| Compound | Space group | expt. | Method | Modulus of rigidity (G) [GPa] | Young's modulus E [GPa] |
|---|---|---|---|---|---|
| NaPH2 (sodium dihydrogen phosphide) | C2/c, no. 15 | - | r2SCAN+rVV10 | 8 | 22 |
| KI3 (potassium triiodide) | Pnma, no. 62 | - | DFT-r2SCAN | 4 | 9 |
| Al4CoNd | Pmma, no. 51 | - | DFT-r2SCAN | 71 | 172 |
| Hf4SrN6 | Cmcm, no. 63 | - | r2SCAN+rVV10 | 121 | 301 |
| Ga7Te10 | R32 | - | DFT-r2SCAN | 16 | 37 |
| Y3CBi | Pm-3m, no. 221 | - | r2SCAN+rVV10 | 57 | 139 |
| Ba3NiO4 | R-3 | - | r2SCAN+U | 34 | 90 |
| Hf4MgO9 | C2/m, no. 12 | - | DFT-r2SCAN | 82 | 213 |
| Zn5Ag5Sr2 | Pmmm, no. 47 | - | DFT-r2SCAN | 27 | 71 |
| SnGeTe3 | P-31m, no. 162 | - | r2SCAN+rVV10 | 12 | 31 |
| Y2PdSe | Cmcm | - | r2SCAN+rVV10 | 37 | 97 |
| Ga2CuAsS2 | I-4m2, no. 119 | - | DFT-r2SCAN | 41 | 105 |
| GaBa3O | Pm-3m, no. 221 | - | r2SCAN+rVV10 | 18 | 46 |
| MnSn | P6/mmm | - | DFT-r2SCAN | 48 | 116 |
| cuprostibite (dicopper antimonide) | - | Young's modulus = 101 GPa (intermetallic grain in 70Bi-20Sb-10Cu solder, nanoindentation) | r2SCAN+rVV10 | 43 | 114 |
| HfPdAu2 | Pmmn | - | DFT-r2SCAN | 54 | 146 |
| Al3Nb12Ta | Pmmm, no. 47 | - | DFT-r2SCAN | 59 | 158 |
| Mo3Ta | Fm-3m, no. 225 | - | DFT-r2SCAN | 108 | 285 |
| Sn6Mn6Er | P6/mmm, no. 191 | - | DFT-r2SCAN | 50 | 119 |
| Be3CoMo2 | P63/mmc, no. 194 | - | DFT-r2SCAN | 144 | 352 |
| FeLa3O6 | Cmc21, no. 36 | - | r2SCAN+U | 47 | 125 |
| Mo2Ta2C3 | C2/m, no. 12 | - | DFT-r2SCAN | 143 | 360 |
| Li3SbO4 (lithium orthoantimonate) | I-43m, no. 217 | - | DFT-r2SCAN | 69 | 169 |
| Co2YSi2 | I4/mmm, no. 139 | - | r2SCAN+rVV10 | 111 | 271 |